First-principles data

Q: What does hybrid DFT (HSE06) give for Li in an interstitial position paired with a N-for-O substitution in monoclinic HfO2 [P21/c] (charge -1, spin 1/2, on the O site with 4 Hf at a mean 2.20 Å, about C1 symmetry, nucleus: O with 1 Li at 2.03 Å and 4 Hf at 2.14 to 2.30 Å, 3.93 Å from the atom with the most spin) (remark: this charge is never the stable one)?
A: The spin-up minus spin-down p occupation in the atom's PAW sphere is 0.012 electrons.

Task: estimate the r2SCAN+rVV10 result for the reaction AlCl3* + CO(g) → AlCl3(CO)* at a top Al atom (originally bonded to 3 O) on bare amorphous Al2O3 (1.11 nm² cell) (remark: not checked against measurements; a state may be metastable; one patch of a glass that a learned potential made).
Answer: ΔE_uptake of the ligand -0.19 eV

Q: What does LAK on r2SCAN geometries give for an O atom (bonded to 3 In; 1.92 Å from the defect) at two interstitial H from a split H2 (charge 0; as one H on metal and a hydroxyl; the metals nearest to either H are In at 1.9 Å, In at 2.0 Å, In at 2.5 Å, In at 2.6 Å and In at 2.7 Å) in amorphous InGaZnO_x (In/Ga/Zn molar ratio 10/1/1) (remark: such values missed their lab check; a learned potential made the glass; the sign means little, as η is near 1)?
A: The ¹⁷O quadrupolar coupling constant C_Q is -3.87 MHz.

Task: estimate the r2SCAN molecular dynamics result for the recoil ejection of S from the surface of initially bare Cu(111), then modified (added S: 6.1 per nm²) (kick along the outward normal to the S atom, which has 3 S-Cu bonds to the surface and is outermost, 0.66 nm² cell at 0 K, one trajectory after a recoil of 4.769 eV).
Answer: potential energy gain after 10.08 fs 1.13 eV, potential energy gain after 23.26 fs 2.77 eV, potential energy gain after 42.09 fs 3.64 eV, potential energy gain after 67.07 fs 4.12 eV and potential energy gain after 101.04 fs 4.29 eV

Task: estimate the RPBE//rev-vdW-DF2 result for Al(ads) on Mo(110) predosed with Al to 14.3 atoms per nm² (1.75 nm² surface supercell) (remark: the same calculation in rev-vdW-DF2 missed its lab check on clean surfaces).
Answer: formation energy against Al(s) 0.04 eV

Q: What does r2SCAN molecular dynamics give for a PKA on the P sublattice of cubic InP [F-43m] (15.7 eV PKA bonded to 4 In, 144-atom supercell, 0 K, recoil along [-0.08 -1 -0.75], 33° from the direction to a bonded neighbor, impact parameter 0.7 Å relative to the P atom 4.1 Å ahead, single trajectory)?
A: The recoil atom kinetic energy after 3.42 fs is 15.07 eV, the recoil atom kinetic energy after 5.77 fs is 13.83 eV, the recoil atom kinetic energy after 8.23 fs is 11.82 eV, the recoil atom kinetic energy after 12.41 fs is 8.27 eV, the recoil atom kinetic energy after 17.25 fs is 7.80 eV and the recoil atom kinetic energy after 26.49 fs is 8.65 eV.

Task: estimate the transition-state theory with Eckart tunneling on PBE0-D3(BJ)//ωB97X-D3(BJ) (ωB97X-V for some structures) result for the homogeneous gas reaction in which ReCl5 and SiH2I2 swap ligands to yield ReCl4I and SiH2ClI (remark: not checked against measurements; strong spin-orbit coupling is left out).
Answer: base-10 logarithm of the limiting high-pressure rate constant k∞ in cm³ molecule⁻¹ s⁻¹ at 100 °C -21.5, base-10 logarithm of the limiting high-pressure rate constant k∞ in cm³ molecule⁻¹ s⁻¹ at 200 °C -20.2, base-10 logarithm of the limiting high-pressure rate constant k∞ in cm³ molecule⁻¹ s⁻¹ at 300 °C -19.3 and base-10 logarithm of the limiting high-pressure rate constant k∞ in cm³ molecule⁻¹ s⁻¹ at 400 °C -18.6

Task: estimate the RPBE//rev-vdW-DF2 result for the reaction Al(N(CH3)2)Br* → AlBr* + N(CH3)2* on Al-terminated D023-ZrAl3(110) (remark: this method puts whole depositions too far uphill).
Answer: ΔE_rxn (species adsorbed separately) 0.05 eV

Q: What does r2SCAN+rVV10 give for the reaction Ga-O + H2S → Ga-SH + H-O of one molecule with one Ga-O bond in amorphous phase of Ga2O3 (one 1.79 Å bond screened for low saddle-point and product energies, nearest neighbours 4 O for the attacked Ga and 2 Ga for the leaving O, whose bond angle is 103°) (remark: a learned potential made the glass; the molecule falls apart with next to no barrier; the attacked bond doesn't fully break)?
A: The calculated cell bandgap at the Γ point after the reaction is 1.86 eV.

Task: estimate the BEEF-vdW on rev-vdW-DF2 geometries result for an ordered monolayer of the carboxylic acid C7H6O2 (R-COOH → RCOO* + ½ H2, R = phenyl) on bare Ir(111) (3.93 molecules per nm², 2 per cell) (remark: not checked against measurements; a thicker slab probably binds a little more strongly).
Answer: per-molecule reaction energy ΔEr (from the uncoated surface and gaseous reactant, ΔEr < 0 favorable) -0.73 eV

Q: What does r2SCAN on r2SCAN+rVV10 geometries give for a C atom (bonded to H and 2 N; C-N 1.33 Å) of intact adsorbed 1,2,4-triazole on hydroxylated (001) surface of anatase TiO2 with 4.7 terminal OH groups per nm² (surface concentration Γ = 0.78 nm⁻²) (remark: the real surface's full reconstruction is left out)?
A: The C Bader charge (ground state) is 1.17 e, the C Bader charge (core-hole state, incl. hole charge) is -0.18 e and the screening electrons gained by the adsorbate with the core hole (Bader count, which overstates charge transfer) is 0.14.

Task: estimate the DFT (r2SCAN) result for an H atom (of a hydroxyl; nearest O at 0.970 and 2.41 Å; its O has In at 2.21 Å (which has 6 O), In at 2.30 Å (5 O), In at 2.37 Å (6 O)) at interstitial H (charge +1; as a hydroxyl; nearest metals In at 2.6 Å, In at 2.6 Å, In at 2.9 Å, In at 3.4 Å and In at 3.5 Å) in amorphous In-Zn oxide (In:Zn = 2:1) (remark: such values missed their lab check, which had only other elements; a learned potential made the glass).
Answer: electric quadrupole coupling constant C_Q of the ²H nucleus 0.291 MHz and electric-field-gradient (EFG) asymmetry η 0.06

Task: estimate the PBEsol on HSE06 geometries result for Si on Y's site next to Zr on Y's site in cubic Y2O3 [Ia-3] (charge +1, spin 1/2, on the Y site with 6 O at a mean 2.28 Å and the Y site with 6 O at a mean 2.28 Å, about C1 symmetry, nucleus: Zr with 6 O at 2.05 to 2.76 Å, part of the defect and with the most spin) (remark: hardly checked against measurements for such a metal; this charge is never the stable one; the orbital term is left out, and may be large; the isotropic part lacks core polarization).
Answer: ⁹¹Zr anisotropic hyperfine coupling constant b (A∥ = a + 2b) -12.5 MHz

Q: What does HSE06 (relaxed in HSE06) give for N_O in a-InGaZnO4 (cooling rate 270 K/ps) (site: O, original neighbors: Ga 1.87 Å, Ga 1.92 Å, In 2.18 Å, Zn 2.22 Å) (remark: a learned potential made the glass; not checked against measurements, and a related check on crystals missed; one site in one model; may include the glass's own relaxation; includes a lasting rearrangement of the glass)?
A: The (+1/0) CTL below the CBM is 0.59 eV, the (+1/−1) CTL above the VBM is 1.60 eV and the (+1/0) CTL above the VBM is 1.79 eV.

Q: What does RPBE on r2SCAN geometries give for Ge diffusing by the vacancy mechanism in hexagonal TaN [P-6m2] (on the N sublattice, in a pair with one N vacancy) (remark: the same calculation in r2SCAN missed its lab check; may not be converged with the cell's size)?
A: The activation energy for diffusion with a frozen-in vacancy concentration is 3.69 eV.

Task: estimate the ωB97M-V//r2SCAN+rVV10 result for the reaction Ag(DME)* + Cl* → Ag vacancy + AgCl(DME)(g) (DME = 1,2-dimethoxyethane) at a top Ag atom (originally bonded to 4 Cl) on (100) AgCl surface (surface unit cell of 1.81 nm²) (remark: not checked against measurements; the whole slab distorted, so it may not be the real surface).
Answer: etch product desorption energy 2.87 eV

Task: estimate the r2SCAN with HSE06 band edges + a polaron self-interaction correction result for a Bi-for-Cd substitution in zinc blende CdS (optimal growth conditions for doping, Bi at 0 eV and Cd at -0.91 eV on a chemical-potential scale where the pure elements are 0) (remark: not checked against measurements).
Answer: defect formation energy of the 0 charge state for EF at the valence band edge 1.34 eV

Q: What does ωB97X-D3(BJ) give for the transition state of the gas-phase protolysis MoOF4 + (CH3)3CNH2 → MoO((CH3)3CNH)F3 + HF (singlet path)?
A: The magnitude of the imaginary wavenumber is 232 cm-1 and the overall charge on the first reactant's atoms by Hirshfeld (stockholder) partitioning is -0.10 e.

Q: What does hybrid DFT (HSE06) give for N in an interstitial position in cubic C [Fd-3m] (μ_tot(q = 0) = 1 μB, μ_tot(q = -1) = 0 μB)?
A: The mass-weighted displacement ΔQ between charge states 0 and -1 is 0.24 amu^½ Å and the largest atom displacement on changing charge state, 0/-1 is 0.02 Å.

Q: What does harmonic transition-state theory on optB88-vdW//rev-vdW-DF2 give for the reaction MoCl4* + H* → MoCl3* + HCl* on Mo/Si-terminated tetragonal MoSi2(110) (remark: the same calculation in rev-vdW-DF2 missed its lab check on barriers; the path's real top is probably higher; only an estimate, as no saddle converged)?
A: The log10(kf/s⁻¹) at 200 °C, per site at unit coverages is -5.0, the log10(kf/s⁻¹) at 300 °C, per site at unit coverages is -1.5, the log10(kf/s⁻¹) at 400 °C, per site at unit coverages is 0.9 and the log10 kb (s⁻¹ per site, unit coverages) at 300 °C is 11.3.

Task: estimate the harmonic transition-state theory on RPBE//rev-vdW-DF2 result for the reaction Ru(chd)(CO)3* → Ru(chd)(CO)2* + CO* on Al-terminated RuAl(100) precovered with 1.9 CH3CH(CH2)CH3 per nm² (1.61 nm² cell, chd: 1,3-cyclohexadiene) (remark: any barrier to entering the layer is left out; DFT didn't follow the whole path; may be too fast, as any rise to the separated fragments isn't counted).
Answer: log10 of the reactive uptake coefficient at 300 °C, excluding site blocking by the layer -18.0

Q: What does harmonic transition-state theory on RPBE//rev-vdW-DF2 give for the reaction Ru(cyclo[C(C(CH3)2)CHCHC(CH3)CHCH])* → Ru* + cyclo[C(C(CH3)2)CHCHC(CH3)CHCH]* on Ru(10-11) (remark: an adsorbate's ring lies on the surface, and has nearly left its metal)?
A: The base-10 logarithm of the forward reaction rate constant in s⁻¹ at 200 °C is -2.6, the base-10 logarithm of the forward reaction rate constant in s⁻¹ at 300 °C is 0.0 and the base-10 logarithm of the forward reaction rate constant in s⁻¹ at 400 °C is 1.8.

Q: What does r2SCAN+rVV10 give for Hf(NMe2)4 adsorbed on GaAs(110), with one OH on each top Ga and one H on each top As (not dissociated, surface concentration 0.74E14 cm-2) (remark: the surface is metastable, as it has a lower form; at best metastable, as a reacted form is lower in r2SCAN+rVV10; a bond of the surface opens)?
A: The adsorbate net charge from Bader analysis is 0.17 e and the change in vacuum level on adsorption is -0.64 eV.

Task: estimate the LAK on r2SCAN geometries result for a Ga atom (bonded to 4 O; 2.02 Å from the defect) at an O vacancy (charge +2; the missing O was bonded to 3 Ga; nearest metals Ga at 1.5 Å, Ga at 2.0 Å, Ga at 2.8 Å, Ga at 3.0 Å and Ga at 3.4 Å) in amorphous gallium zinc oxide with an atomic Ga:Zn ratio of 5:1 (remark: such values missed their lab check; a learned potential made the glass).
Answer: ⁷¹Ga quadrupolar coupling constant C_Q 24.2 MHz